DFT results

SCAN+rVV10 gives Mg3ScAlSiO8 (Cm) (remark: doubtful: it includes the strain energy of another functional's geometry) a Mg3Sc2SiO8–Mg3Al2SiO8 mixing energy (Cm endmembers as reference) of 25.93 meV atom⁻¹.